DFT results

DD-PBE0 on HSE06 geometries run on α-quartz SiO2, substitutional Al on the Si site complexed with substitutional S on the O site, charge +2, spin 1/2, about C1 symmetry, nucleus: O with 2 Si at 1.59 to 1.64 Å, 3.05 Å from the atom with the most spin finished: a_iso(¹⁷O) = -7.30 MHz, ¹⁷O anisotropic hfi parameter (A∥ − a)/2 = -1.77 MHz, ¹⁷O quadrupole coupling constant = -5.98 MHz, Voronoi spin population of the atom = 0.011 electrons
r2SCAN molecular dynamics run on initially bare monoclinic HfO2(-111), after adding 10.7 HF per nm², one impact of a neutral 25 eV Ar atom, θ = 0°, aim point 0.1 Å from the topmost Hf atom, impact parameters 1.08 Å to F at 1.5 Å above the top and 1.79 Å to F at 0.9 Å above the top, T = 0 K, depth positive below the host's topmost atom and negative above (remark: the total energy wasn't well conserved; one trajectory, not a mean) finished: potential energy gain after 44 fs = 7.93 eV, potential energy gain after 57.5 fs = 9.76 eV, potential energy gain after 71 fs = 10.70 eV, potential energy gain after 83.6 fs = 10.17 eV, potential energy gain after 124.1 fs = 12.67 eV, potential energy gain after 490.3 fs = 9.53 eV